Computed values

compound	symmetry	theory	magnetic moment [Bohr magnetons per atom]
Au1 Ga4 Rh5	P4/mmm, no. 123	DFT (PBEsol)	0.0
Ga1 Hf2 Se6 Y1	P-31m, no. 162	r2SCAN+rVV10	0.0
Al2 La2 Mg1 S7	P21, no. 4	DFT (r2SCAN)	0.0
Be1 Cd2 Te3	Imm2, no. 44	DFT (r2SCAN)	0.0
ordered Sr0.125Ca0.875O	Fm-3m, no. 225	r2SCAN+rVV10	0.0
Be15 Ca1 S16	I-43m, no. 217	DFT (r2SCAN)	0.0
Au12 Bi2 Ca1 Pb3	Imm2, no. 44	DFT (r2SCAN)	0.0
Ag2 I6 Zr1	R-3, no. 148	r2SCAN+rVV10	0.0
B2 Cd1 O6 Pb2	P-3, no. 147	vdW-DF3-opt2	0.0
Ba1 Cu1 Po3 Y1	Cmcm, no. 63	r2SCAN+rVV10	0.0
K2 Na1 P1	P63/mmc, no. 194	r2SCAN+rVV10	0.0
As4 Li1 Rh6	P-6m2, no. 187	DFT (r2SCAN)	0.0